First-principles data

Compound, Space group, System, Functional, Remark, Result
(01-12)-oriented Zr3C surface, R-3m, "top layer Zr, then ZrC", r2SCAN meta-GGA, -, isotropic part of the surface stress tensor (positive for tension) 1.7 N/m
(100)-oriented V3BaO8 surface, P2_1/m, "top layer 2 O, then O", r2SCAN+U, -, surface energy γ 0.69 J/m^2
(101)-oriented Cu2RhHf surface, I4/mmm, "top layer a half-occupied layer of Hf, then Cu", r2SCAN meta-GGA, -, perpendicular relaxation of the outermost hafnium atoms away from the slab's central plane -0.31 angstrom
Sr4SeS3, C2/m, Se vacancy, r2SCAN+rVV10 with HSE06 band edges, further charges may be stable, (2+/+) charge transition level above the VBM 1.49 eV; (2+/+) charge transition level below the CBM 1.79 eV; (+/0) charge transition level above the VBM 2.76 eV; (+/0) charge transition level below the CBM 0.51 eV
Li2EuGeS4, I-42m, "(101) surface, ending in half a plane of Eu over S, from the bulk band edges", r2SCAN meta-GGA, -, electron affinity 2.42 eV
La3Cu3Sb4, I-43d, self-trapped electron, r2SCAN meta-GGA, no self-trapped carrier was found, energy gain upon self-trapping 0.00 eV
(100)-oriented HgHo surface, Pm-3m, "top layer Ho, then Hg and, on the other side, top layer Hg, then Ho", r2SCAN meta-GGA, -, avg. surface energy γs 1.31 J/m^2; mean direction-averaged surface stress (tensile positive) 0.6 N/m
ordered Mg0.25Zn0.75O, Pmn2_1, "neutral zinc vacancy, Wyck. 4b, frac. coords. 0.25 0.33 0.5, Zn-rich environment", r2SCAN meta-GGA, -, energy of formation with atoms fixed at their unrelaxed positions 6.96 eV; Δμ_tot 2 Bohr magnetons
diamond-cubic Ge, Fd-3m, Sb on Ge's site next to interstitial O, HSE06 hybrid DFT, -, spin magnetic moment in the +1 charge state 0 Bohr magnetons
(110)-oriented GaCuRh2 surface, Fm-3m, "top layer GaCuRh2, then GaCuRh2", r2SCAN meta-GGA, -, work function Φ 4.91 eV
double perovskite TaInSr2O6, -, lithium incorporated on the strontium sublattice, r2SCAN with HSE06 band edges, -, emission linewidth at 300 K for electron capture by the 0 charge state 0.65 eV
α-GaPO4, P3121, "neutral P vacancy, P-rich", r2SCAN meta-GGA, -, energy of formation with atoms fixed at their unrelaxed positions 16.87 eV; Δμ_tot 1 Bohr magnetons
ordered MgSn0.5Ge0.5N2, Pmn2_1, "aluminum incorporated on the germanium sublattice, chemical potential limit: equilibrium with host decomposition phases", r2SCAN with HSE06 band edges, further charges may be stable, formation energy ΔEf with the Fermi level at the center of the bandgap 0.98 eV
magnesium tetrafluoroborate, C2/m, -, r2SCAN+rVV10, -, E_exf 17.6 meV Å⁻²; E_exf 36 meV/atom; exfoliation energy of the unrelaxed monolayer 23.7 meV Å⁻²; single-layer ionisation potential 11.16 eV
terbium(III) sulfide, Pnma, "lithium interstitial, growth conditions most conducive to defect formation", r2SCAN with HSE06 band edges, "Its formation energy is below zero at every Fermi level, so either the crystal takes up this defect in bulk, or a competing phase that would limit it isn't listed", formation energy ΔEf with the Fermi level at the center of the bandgap -0.77 eV
(102)-oriented Au3SrBa4 surface, Cc, "top layer BaAu0.5 (out of Ba4SrAu2), then a half-occupied layer of Au, Ba3Sr0.5Au1.5 (out of Ba4SrAu2) and Au", r2SCAN meta-GGA, -, work function Φ 2.37 eV